Formula, Case, Theory, Remark, Length of the breaking N-H bond in the transition state [angstrom], "Imaginary frequency of the transition state (magnitude, rigid slab) [cm⁻¹]", net Bader charge of the adsorbate at the transition state [e], Zero-point energy correction to the forward activation energy [eV]
N₂H₄(ads) → NH₂NH(ads) + H(ads) on Mo(321) at a NH precoverage of 12.6 nm⁻², 1.11 nm² cell, rev-vdW-DF2, -, 1.31, 1170, -0.26, -0.11
the reaction CNH* → CN* + H* on Al/Cu-terminated θ-CuAl2(101), -, rev-vdW-DF2, a much lower path may exist, 1.34, 1097, -0.76, -0.22
*N2H4 → *NH2NH + *H over Pt(111), -, rev-vdW-DF2, -, 1.57, 689, 0.17, -0.18
reaction Hf(NH2)Cp2Cl* → HfCp2(NH)Cl* + H* on Hf/N-terminated HfN(100), -, rev-vdW-DF2, -, 1.47, 1212, -0.72, -0.12